First-principles data

amorphous SiO2 with 4.1 OH per nm², reaction O-H* + MoCp2H2 → O-MoH(C5H5)2* + H2 (MoCp2H2 = bis(cyclopentadienyl)dihydridomolybdenum) at a full inhibitor layer of (dimethylamino)trimethylsilane (bound by SiMe3(NMe2) + H* → SiC3H9* + C2H7N; 2.8 per nm²), less one molecule per cell,, 1.45 nm² cell by ωB97M-V//r2SCAN+rVV10 (remark: not checked against measurements; one patch of a glass that a learned potential made; the slab has a lower form) -> reaction energy (from the separated reactants to the adsorbed products) -0.01 eV, reaction energy (from the separated reactants to the separated products) -0.06 eV
gas-phase reaction PMe2(NiPr2) → PMe2 + NiPr2 by a collision-limit estimate on ωB97M(2)//PBE0-D3(BJ) (remark: not checked against measurements) -> log10 of an upper bound on the high-pressure rate constant in s⁻¹ (200 °C) -11.9, log10 of an upper bound on the high-pressure rate constant in s⁻¹ (300 °C) -6.3, log10 of an upper bound on the high-pressure rate constant in s⁻¹ (400 °C) -2.3
Ni substituting for Mo at the (112)[1-10] symmetric tilt grain boundary in C11b MoSi2, one solute atom per 0.82 nm² by r²SCAN (remark: not checked against measurements) -> segregation energy from a substitutional site in bulk MoSi2 (negative if bound) (most stable site) -0.74 eV
gaseous Fe(Me-amd)2, Me-amd: N,N'-dimethylacetamidinato by ωB97M(2)//PBE0-D3(BJ) (remark: a ground state's spin is unsure) -> energy of the triplet relative to the quintet -12.2 kJ/mol, energy of the broken-symmetry singlet relative to the quintet 42.6 kJ/mol
4H-carborundum, N_C–Fᵢ pair, 4H polytype, charge +1, spin 1/2, on the quasi-cubic site of C, about Cs symmetry, nucleus: Si with 4 C at 1.87 to 1.91 Å, 2.44 Å from the atom with the most spin by r2SCAN on HSE06 geometries (remark: this charge is never the stable one; the isotropic part lacks core polarization) -> isotropic ²⁹Si hyperfine coupling a -19.3 MHz, axial ²⁹Si hyperfine coupling b (A∥ = a + 2b) -0.32 MHz
zincblende gallium monophosphide (F4̄3m), B interstitial migration, path: the lowest for long-range travel, charge +1 by HSE06 (remark: not checked against measurements) -> migration barrier 0.95 eV, migration volume (positive if pressure raises the barrier) -4.9 Å³, slope of the migration barrier with tensile biaxial strain in the (001) plane (minimum over orientations) 6 meV/%, slope of the migration barrier with tensile biaxial strain in the (001) plane (maximum over orientations) 81 meV/%, slope of the migration barrier with tensile strain under uniaxial stress along [110] (minimum over orientations) 3 meV/%, slope of the migration barrier with tensile strain under uniaxial stress along [110] (maximum over orientations) 62 meV/%
the aqueous reaction H2O + Si(OH)3(OAs(OH)2) → As(OH)3 + Si(OH)4, undissociated molecules at 1 mol/L in pure water, no explicit solvent by ωB97M-V/SMD//B3LYP-D4 (remark: checked against only a few measurements) -> Gibbs energy of reaction at 25 °C -7.1 kJ/mol, electronic energy of reaction 17.4 kJ/mol
bare monoclinic HfO2(-111), ordered monolayer of the thiol C11H24S (R-SH → RS* + H*, R = undecyl, H* on a surface anion), 2.29 molecules per nm², 1 per cell by r2SCAN+rVV10 on rev-vdW-DF2 geometries (remark: not checked against measurements) -> reaction energy per molecule (from the uncoated surface and the gas, negative if favourable) -2.66 eV
the gas-phase ion-pair formation e⁻ + BBr2I → BBrI⁺ + Br⁻ + e⁻ by B2GP-PLYP-D3(BJ)//ωB97X-D3(BJ) (remark: not checked against measurements) -> thermochemical threshold energy at 0 K 7.80 eV
amorphous indium gallium oxide with an atomic In:Ga ratio of 1:2, O atom (bonded to 1 In and 2 Ga; 3.57 Å from the defect) at an O vacancy holding one H (charge +1; as H on metal; the missing O was bonded to 2 In and 2 Ga; nearest metals Ga at 1.8 Å, Ga at 2.2 Å, In at 2.3 Å, In at 2.7 Å and Ga at 3.5 Å) by HSE06 on r2SCAN geometries (remark: such values missed their lab check; a learned potential made the glass; includes a lasting rearrangement of the glass) -> quadrupole coupling C_Q of ¹⁷O 5.35 MHz
isolated system of one neutral magnesium atom and one neutral sulfur atom, lowest electronic state found, relative to the separate atoms by scalar-relativistic CCSD(T) (remark: not checked against measurements) -> interaction energy (0.4 Å apart) 935.9 eV, interaction energy (0.45 Å apart) 720.7 eV, interaction energy (0.5 Å apart) 539.6 eV, interaction energy (0.6 Å apart) 302.0 eV, interaction energy (0.7 Å apart) 178.3 eV, interaction energy (0.8 Å apart) 111.3 eV
reaction IrHF(g) + e⁻ → IrF⁻(g) + H(g) by r2SCAN-D4//ωB97X-D3(BJ) (remark: not checked against measurements; a ground state's spin is unsure) -> thermochemical threshold energy at 0 K 1.09 eV
dissociation of CI₃⁻ into CI₂ and I⁻ in the gas phase by ωB97M-V//ωB97X-D3(BJ) (remark: not checked against measurements) -> dissociation energy at 0 K 1.32 eV
AlN(101̄0) with one NH₂ adsorbed at each top-layer Al site and one H at each top-layer N site, adsorbed product of the step N-H* + AlEt3 → N-AlEt2* + C2H6, coverage 1.08 per nm² by r2SCAN on r2SCAN+rVV10 geometries (remark: the product may have lower forms) -> shift of the vacuum level by the adsorbate (relative to the adsorbate-free surface) 0.29 eV
hydroxylated (1̄11) surface of monoclinic ZrO₂ with 4.5 bridging OH groups per nm², C atom (in C4H12NSi; bonded to 3 H and C; one of 2 alike) of the adsorbed product of the step O-H* + SiH2(NEt2)2 → O-SiH2(NEt2)* + HNEt2, coverage 0.75 per nm² by HSE06 ΔSCF on r2SCAN+rVV10 geometries (remark: not checked against measurements; the product may have lower forms) -> core-level C 1s binding-energy shift (relative to C bonded to 3 H and C in gaseous SiH2(NEt2)2) -0.56 eV
a shorted capacitor of tetragonal (P4mm) PbTiO3 (001) between SrO-ended SrRuO3(001) electrodes, 17 cation planes thick, ending in TiO2, cubic perovskite SrRuO3 strained to fit the film, abrupt single-domain model, with Zr in place of all the outermost cations at its top interface, polarized toward the top interface by HSE06 band edges on the r2SCAN+rVV10 line-up (remark: this method missed its lab check; sensitive to spin; a band edge is near the Fermi level in r2SCAN+rVV10, so carriers may spill into the film) -> electron barrier (interface that the polarization points away from) 2.25 eV, electron barrier (interface that the polarization points toward) 0.73 eV, hole barrier (interface that the polarization points away from) 0.62 eV, hole barrier (interface that the polarization points toward) 2.14 eV
gas-phase dissociative ionization e⁻ + V(iPr)Cl3 → V(iPr)Cl2 + Cl⁺ + 2 e⁻ by ωB97M-V//ωB97X-D3(BJ) (remark: not checked against measurements) -> thermochemical threshold energy at 0 K 16.23 eV
W in place of one Ta atom 4.2 Å below the Si-terminated TaSi2(10-12) surface by rev-vdW-DF2 (remark: this method missed its lab check on pure metals) -> substitution energy (W taken from solid W, Ta returned to solid Ta) 0.60 eV
gaseous Si2Me6, name: hexamethyldisilane by ωB97M-V//ωB97X-D3(BJ) (remark: not checked against measurements) -> vertical ionization energy 8.66 eV, adiabatic ionization energy 7.79 eV
AlH₂(CH₃)(a) → AlH₂(a) + CH₃(a), NiAl(110), Al/Ni termination by rev-vdW-DF2 -> Al-C distance in the transition state (breaking bond) 2.98 Å, magnitude of the transition state's imaginary frequency (rigid slab) 96 cm-1, net Bader charge on the adsorbate in the transition state -0.06 e, zero-point correction to the forward barrier -0.06 eV
adsorbed CHCOH on Cu(111) by detailed balance with unit sticking on RPBE//rev-vdW-DF2 (remark: the same calculation in rev-vdW-DF2 missed its lab check on binding energies) -> log10 of the desorption rate constant in s⁻¹ (200 °C) 6.4, log10 of the desorption rate constant in s⁻¹ (300 °C) 8.3, log10 of the desorption rate constant in s⁻¹ (400 °C) 9.7
HfO₂:Mg (3.12 cat%) in the monoclinic P21/c phase with compensating V_O on 1.56% of sites, clamped to the polar phase's (001) plane at -3% biaxial strain, in its own lowest orientation, one quasi-random Hf31MgO63 cell by r²SCAN (remark: not checked against measurements) -> mean static permittivity (at fixed strain) 16.3, static permittivity normal to the film (at fixed strain, with its long axis along the film's normal and its twofold axis in the film's plane) 14.4, mean optical permittivity 4.53, lowest principal static permittivity (at fixed strain) 13.9, middle principal static permittivity (at fixed strain) 17.1, highest principal static permittivity (at fixed strain) 18.0
Ga diffusion along the Σ7(321)[1̄11] STGB in fcc Al by r²SCAN (remark: this method missed its lab check; may depend on the cell's width) -> activation energy in the easiest direction minus the bulk's -0.50 eV, activation energy in the easiest direction minus the bulk's, plus the segregation energy -0.79 eV
surface reaction SiCH₃* + H* → CH₄* + Si* on the Si-terminated tetragonal WSi₂(112) surface by rev-vdW-DF2 -> C-Si distance in the transition state (breaking bond) 2.33 Å, C-H distance in the transition state (forming bond) 1.42 Å, magnitude of the transition state's imaginary frequency (rigid slab) 1387 cm-1, net Bader charge on the adsorbate in the transition state -0.07 e, zero-point correction to the forward barrier -0.10 eV